Cu₂TiSe₂Te (space group No. 44)
functional: r²SCAN
volume: 23 Å³ per atom

MoP2 (space group Cmc21), -1.5% uniaxial strain along [100]
functional: PET-OMAD-S (machine-learned potential)
volume: 14 Å³ per atom